{"compound": "solid Fe(C6H4N)(C5H5) (C6H4N has SMILES [N-]=C=C1C=CC=C1)", "system": "crystal type: molecular, space group: P212121, formula units per primitive cell: 4", "method": "r2SCAN+rVV10//rev-vdW-DF2", "remark": "the same calculation in rev-vdW-DF2 missed its lab check on differences between like compounds", "electronic energy change on sublimation (no vibrational terms) [kJ mol⁻¹]": 106.4, "ΔH_sub(298 K) [kJ mol⁻¹]": 100.8}
{"compound": "solid Ta(C15H28N3)2(C3H9NSi)(NMe2) (C15H28N3 has SMILES CN(C)C(=NC1CCCCC1)[N-]C1CCCCC1, C3H9NSi has SMILES C[Si](C)(C)[N-2])", "system": "P21/c molecular crystal with 4 formula units in the primitive unit cell", "method": "PBE0-D4//rev-vdW-DF2", "remark": "the same calculation in rev-vdW-DF2 missed its lab check on differences between like compounds", "electronic energy change on sublimation (no vibrational terms) [kJ mol⁻¹]": 153.1, "heat of sublimation at 298 K (approximated as static energy − 2RT) [kJ mol⁻¹]": 148.1, "D4 vdW part of the vibrationless sublimation energy [kJ mol⁻¹]": 188.7}
{"compound": "solid Fe(C5H4I)(C5H5) (C5H4I has SMILES Ic1cc[cH-]c1)", "system": "molecular crystal, space group Pc, 4 formula units per primitive cell", "method": "r2SCAN-D4//rev-vdW-DF2", "remark": "the same calculation in rev-vdW-DF2 missed its lab check on differences between like compounds", "electronic energy change on sublimation (no vibrational terms) [kJ mol⁻¹]": 81.6, "ΔH_sub(298 K) [kJ mol⁻¹]": 76.8, "D4 vdW part of the vibrationless sublimation energy [kJ mol⁻¹]": 52.0}
{"compound": "solid Cr(tBu-dad)2", "system": "P-1 molecular crystal with 4 formula units in the primitive unit cell", "method": "PBE0-D4//rev-vdW-DF2", "remark": "the same calculation in rev-vdW-DF2 missed its lab check on differences between like compounds", "electronic energy change on sublimation (no vibrational terms) [kJ mol⁻¹]": 106.5, "heat of sublimation at 298 K (approximated as static energy − 2RT) [kJ mol⁻¹]": 101.5, "D4 vdW part of the vibrationless sublimation energy [kJ mol⁻¹]": 127.5}